{"formula": "KSr3Ir2Ta2O12", "sg": "Pn-3", "xc": "r2SCAN meta-GGA", "shear modulus [GPa]": 91, "Young's modulus [GPa]": 237}
{"formula": "monoclinic C7 Sc6 Ta2", "sg": "No. 12", "xc": "r2SCAN meta-GGA", "volume [Å³ per atom]": 12.9}
{"formula": "rhombohedral B1 C4 P1 Si4", "sg": "No. 160", "xc": "r2SCAN meta-GGA", "bulk modulus [GPa]": 212}
{"formula": "cubic perovskite SrSnO3", "xc": "HSE06 hybrid DFT", "net moment [μB per atom]": 0.00}
{"formula": "rhombohedral Bi2 C1 Hf2", "sg": "No. 166", "xc": "vdW-DF-cx", "density [g/cm³]": 12.10, "energy above competing phases [meV/atom]": -64, "states at Fermi level [per eV per atom]": 0.35}
{"formula": "monoclinic Bi5 Gd1 Ge5 Mn1 Te15", "sg": "No. 8", "xc": "HSE06 hybrid DFT", "calculated band gap [eV]": 1.27}
{"formula": "monoclinic Lu2 O8 Ti1 U1", "sg": "No. 5", "xc": "HSE06 hybrid DFT", "net moment [μB per atom]": 0.00}
{"formula": "CoGe4O10", "sg": "P42/mnm", "xc": "r²SCAN+U", "shear modulus [GPa]": 140, "Young's modulus [GPa]": 354}